PdPtSe2S2 [P21, no. 4], neutral Pt vacancy (V_Pt), supercell size: 24 atoms, reference: pure elements
functional: DFT (LDA)
remark: doubtful: it includes the strain energy of another functional's geometry
formation energy: 1.8 eV

ordered AlSe0.75S0.25 [P3m1, no. 156], neutral Se self-interstitial (Se_i), supercell size: 32 atoms, reference: pure elements
functional: PBE+D3(BJ)
formation energy: -0.3 eV

HfZr2Ti2N5 [Cm], neutral Ti vacancy (site 1 of 2), 30-atom cell, from the pure elements
functional: DFT-PBEsol
formation energy: 3.0 eV

ordered Sn0.5Ge0.5Se0.5Te0.5 [R3m, no. 160], neutral Sn vacancy (V_Sn), supercell size: 28 atoms, reference: pure elements
functional: revTPSS
remark: doubtful: it includes the strain energy of another functional's geometry
formation energy: 0.9 eV